According to r2SCAN+rVV10//rev-vdW-DF2, CH3N(CH3)CH2CHCH2* on Al-terminated Ni2Al3(10-11) (remark: the same calculation in rev-vdW-DF2 missed its lab check) has a binding energy to the surface (negative if bound) of -2.83 eV and a formation energy taking CH4(g), NH3(g) and H2(g) as reference states of 3.18 eV.
At the RPBE-D3//r2SCAN+rVV10 level, WF6 adsorbed on bare GaP(110) (coverage 0.80 per nm², intact) (remark: the same calculation in r2SCAN+rVV10 missed its lab check) shows a ΔE_ads (negative means binding) of -0.32 eV.
According to optB88-vdW//rev-vdW-DF2, Si2Cl6 on the Si-terminated tetragonal MoSi2(112) surface at an initial I coverage of 4.8 atoms/nm² (1.24 nm² cell) (remark: the same calculation in rev-vdW-DF2 missed its lab check on clean surfaces) has a binding energy to the surface (negative if bound) of -0.55 eV and a weakening of adsorption relative to the clean surface (positive if weaker) of 0.18 eV.
According to r2SCAN+rVV10, EtSH adsorbed on AlN(0001), with OH on three in four of the top Al atoms and H2O on the rest (coverage 1.00 per nm², intact) (remark: not checked against measurements; the slab has an unscreened polarization field; the surface is metastable, as it has a lower form) has a ΔE_ads (negative means binding) of -0.46 eV.
According to r2SCAN+rVV10, CH4 adsorbed on bare TiC(100) (coverage 0.82 per nm², intact) (remark: this method missed its lab check) has a ΔE_ads (negative means binding) of -0.19 eV.
According to rev-vdW-DF2, Si3H8 adsorbed on (100)-oriented CoSi with Co/Si termination after predeposition of 13.7 Si atoms/nm² (1.17 nm² cell) (remark: this method missed its lab check on clean surfaces) has a binding energy to the surface (negative if bound) of -0.58 eV.
According to r2SCAN+rVV10, CF2 adsorbed on 4H-SiC(000-1), with one H on each top C atom (coverage 1.02 per nm², intact) (remark: not checked against measurements; at best metastable, as a reacted form is lower in r2SCAN+rVV10) has a ΔE_ads (negative means binding) of -0.16 eV.
At the r2SCAN+rVV10//rev-vdW-DF2 level, HfF3 adsorbed on Si-terminated HfSi(210) (axes b < c < a) (remark: the same calculation in rev-vdW-DF2 missed its lab check) shows a binding energy to the surface (negative if bound) of -3.57 eV and a formation energy w.r.t. Hf(s) + HF(g) + H2(g) of -6.92 eV.